First-principles data

- CaB2O4-I: r2SCAN computed bandgap energy 6.0 eV
- CaPtGeO6 in P-31c, evaluated at temperature T = 600 K: r2SCAN 100 × F_cubic/F_harmonic at classical thermal displacements 19, 4ph percentage of the scattering rate of heat-carrying modes 8, off-diagonal contribution to lattice thermal conductivity in percent 7
- ZnMnF6 in R-3: r2SCAN+U √⟨u²⟩ per Cartesian component for Zn at 298 K 0.089 angstrom, √⟨u²⟩ per Cartesian component for Mn at 298 K 0.077 angstrom, √⟨u²⟩ per Cartesian component for F at 298 K 0.109 angstrom
- Al2HfO5 in Cmcm, p-type carriers: HSE06 with spin–orbit coupling peak τ-scaled power factor σS²/τ at 300 K 14 ×10¹⁰ W/(m K² s), peak τ-scaled power factor σS²/τ at 600 K 28 ×10¹⁰ W/(m K² s), peak τ-scaled power factor σS²/τ at 900 K 35 ×10¹⁰ W/(m K² s)
- rock-salt LiBr in Fm-3m: r2SCAN shortest Li–Br bond length 2.74 angstrom
- ScAl(BO3)2 in R-3, evaluated at temperature T = 300 K: r2SCAN 100 × F_cubic/F_harmonic at classical thermal displacements 12, 4ph percentage of the scattering rate of heat-carrying modes 3, off-diagonal contribution to lattice thermal conductivity in percent 2
- Ag3SiP7 in P2_1/m, p-type carriers: HSE06 with spin–orbit coupling 300 K Seebeck coefficient when doped to 1e+18 carriers per cubic centimeter 498 μV K⁻¹, 300 K Seebeck coefficient when doped to 1e+19 carriers per cubic centimeter 302 μV K⁻¹, 300 K Seebeck coefficient when doped to 1e+20 carriers per cubic centimeter 126 μV K⁻¹, 300 K Seebeck coefficient when doped to 1e+21 carriers per cubic centimeter 41 μV K⁻¹
- hexagonal Y(OH)3 in P6_3/m: r2SCAN phonon cut-off frequency ν_max 3804 cm-1, highest zone-center longitudinal optical phonon frequency 3804 cm-1, average phonon wavenumber 887 cm-1, first-moment Debye temperature 1701 K, largest phonon band gap 2948 cm-1, zero-point energy (ZPE) 164.9 meV/atom